Calculated properties

DFT (r2SCAN) predicts that Zn2Ag4Si2Se3S5 in #1 has an E_f of -0.57 eV/atom.

MGGAC predicts that Ga2Se2Te in #166 ((0001) plane strained biaxially by +1%, remaining dimensions unchanged) has an electronic density of states near the Fermi level (within about 0.2 eV) of 0.227 states/eV per atom.

DFT (PBEsol) predicts that Na2CdZn3AlGaS8 in P1 (on the lattice of Ag2CdZn3AlGaS8) has a static dielectric constant of 7.8.

PET-OMat-S (machine-learned potential) predicts that MgPb2SnS4 in C2/m has a bulk modulus of 53 GPa.